crystal	system	theory	remark	result
formation of Mo(NH)Cl4* and HCl* from Mo(HCl)(NH)Cl4* on the Mo/N-terminated (001) facet of β-phase Mo2N	-	RPBE//rev-vdW-DF2	this method puts whole depositions too far uphill	reaction energy (each species adsorbed separately) -1.45 eV
bare Cu(111)	reaction [C4H10O3P]* + MoO2Cl2 → Cl* + [C4H10O3P]MoO2Cl* at a full inhibitor layer of butylphosphonic acid (bound by BuPO3H2 → PC4H10O3* + ½ H2; 5.4 per nm²), less one molecule per cell,, 1.48 nm² cell	optB88-vdW//r²SCAN+rVV10	not checked against measurements; the reference layer relaxed to a lower form	reaction energy (from the separated reactants to the adsorbed products) -0.90 eV
elementary step H2* + I* → HI* + H* on Mo3Si(110) with Si termination	-	r²SCAN+rVV10//rev-vdW-DF2	not checked against measurements	reaction energy (each species adsorbed separately) 1.20 eV
CH2CHC* → CH2CC* + H* on Ir(211)	-	optB88-vdW//rev-vdW-DF2	not checked against measurements	reaction energy (each species adsorbed separately) -0.31 eV
bare Ru(0001) slab	reaction [C2H3O2]* + TiCl4 → Cl* + [C2H3O2]TiCl3* at a full inhibitor layer of acetic acid (bound by AcOH → C2H3O2* + ½ H2; 7.6 per nm²), supercell area of 1.57 nm²	optB88-vdW//r²SCAN+rVV10	not checked against measurements; a chelated product may be lower; a product has no bond to the surface, and might desorb	reaction energy (from the separated reactants to the adsorbed products) -1.13 eV
bond-breaking step that turns adsorbed Ti(NH2)Br into adsorbed Ti(NH2) plus bromine adatom on N/Ti-terminated TiN(100)	-	rev-vdW-DF2	this method puts whole depositions too far uphill	reaction energy (each species adsorbed separately) 1.54 eV
CH3C(O)NCH2* + O* -> CH3C(O)NCH* + OH* on Ni (111)	-	r²SCAN+rVV10//rev-vdW-DF2	not checked against measurements	reaction energy (each species adsorbed separately) 0.14 eV
AlF2* → AlF* + F* on Rh(111)	-	RPBE//rev-vdW-DF2	this method puts whole depositions too far uphill	reaction energy (each species adsorbed separately) 1.16 eV